Computed values

Within LAK on r2SCAN geometries, an O atom (bonded to 2 In and 1 Zn; 1.74 Å from the defect) at interstitial H (charge +1; as a hydroxyl; nearest metals Zn at 2.5 Å, In at 2.6 Å, Zn at 2.6 Å, In at 2.8 Å and In at 3.0 Å) in low-density a-InGaZnO4 model with ρ = 4.75 g·cm⁻³ (remark: such values missed their lab check; a learned potential made the glass) is found to have a ¹⁷O quadrupole coupling constant (C_Q) of -2.02 MHz.